DFT results

When Hf₂ZrV₂Se₁₀ (C2/m, No. 12) is calculated with rVV10, the formation enthalpy is -0.98 eV/atom. When ScRu₃Sn₂ (P3̄m1, No. 164) is calculated with DFT (PBEsol), the formation enthalpy is -0.43 eV/atom. We ran PET-OMat-S (machine-learned potential) on BaAu2Al3 (C2/m) and found that its formation enthalpy is -0.52 eV/atom. We ran hybrid DFT (HSE06) on Mg₂Ir₃Zn₃ (Amm2, No. 38) (remark: doubtful: it includes the strain energy of another functional's geometry) and found that its formation enthalpy is -0.32 eV/atom. When In₂SiS₃ (P1̄, No. 2) is calculated with hybrid DFT (HSE06) (remark: doubtful: it includes the strain energy of another functional's geometry), the formation enthalpy is -0.53 eV/atom. When Nb₅Mn₄Ru (P4/mmm, No. 123) is calculated with hybrid DFT (HSE06) (remark: doubtful: it includes the strain energy of another functional's geometry), the formation enthalpy is 0.33 eV/atom. We ran hybrid DFT (HSE06) on Sc₅Co₄Sn (P4/mmm, No. 123) (remark: doubtful: it includes the strain energy of another functional's geometry) and found that its formation enthalpy is -0.45 eV/atom. When Ca₃Mg₄ (P6₃/m, No. 176) is calculated with AM05 (remark: doubtful: it includes the strain energy of another functional's geometry), the formation enthalpy is -0.03 eV/atom.